First-principles data

α-molybdenum disilicide / r2SCAN / mean linear thermal expansion (100 K) 2.3 ppm/K / mean linear thermal expansion (200 K) 5.5 ppm/K / mean linear thermal expansion (300 K) 6.7 ppm/K / mean linear thermal expansion (400 K) 7.2 ppm/K / mean linear thermal expansion (500 K) 7.5 ppm/K / mean linear thermal expansion (700 K) 7.7 ppm/K; vs experiment: linear thermal expansion coefficient = 8.4 10⁻⁶/K (tetragonal, 273 to 1273 K)
2H-SiC (space group P63mc) / r2SCAN / mean linear thermal expansion (1000 K) 5.0 ppm/K / mean linear thermal expansion (1300 K) 5.1 ppm/K
manganese orthoborate (space group Pnnm) / r2SCAN+U / mean linear thermal expansion (1000 K) 10.7 ppm/K / mean linear thermal expansion (1300 K) 10.9 ppm/K
lanthanum yttrium oxide (space group P21/m) / r2SCAN / mean linear thermal expansion (100 K) 4.6 ppm/K / mean linear thermal expansion (200 K) 7.4 ppm/K / mean linear thermal expansion (300 K) 8.6 ppm/K / mean linear thermal expansion (400 K) 9.2 ppm/K / mean linear thermal expansion (500 K) 9.5 ppm/K / mean linear thermal expansion (700 K) 9.8 ppm/K; vs experiment: LaYO3 (Pnma): linear thermal expansion coefficient = 11.1 10⁻⁶/K (doped with 10 mol% Sr, dry air, dilatometry)
rock salt magnesium selenide / r2SCAN / mean linear thermal expansion (100 K) 11.2 ppm/K / mean linear thermal expansion (200 K) 16.1 ppm/K / mean linear thermal expansion (300 K) 17.4 ppm/K / mean linear thermal expansion (400 K) 17.8 ppm/K / mean linear thermal expansion (500 K) 18.0 ppm/K / mean linear thermal expansion (700 K) 18.2 ppm/K
gamma-molybdenum monocarbide (space group P-6m2) / r2SCAN / mean linear thermal expansion (1000 K) 5.7 ppm/K / mean linear thermal expansion (1300 K) 5.8 ppm/K
CdZn7Se8 (space group F-43m) / r2SCAN / mean linear thermal expansion (100 K) 4.0 ppm/K / mean linear thermal expansion (200 K) 7.0 ppm/K / mean linear thermal expansion (300 K) 7.8 ppm/K / mean linear thermal expansion (400 K) 8.1 ppm/K / mean linear thermal expansion (500 K) 8.2 ppm/K / mean linear thermal expansion (700 K) 8.4 ppm/K
3R-tungsten disulfide / r2SCAN+rVV10 / mean linear thermal expansion (100 K) 4.0 ppm/K / mean linear thermal expansion (200 K) 6.1 ppm/K / mean linear thermal expansion (300 K) 6.9 ppm/K / mean linear thermal expansion (400 K) 7.3 ppm/K / mean linear thermal expansion (500 K) 7.5 ppm/K / mean linear thermal expansion (700 K) 7.7 ppm/K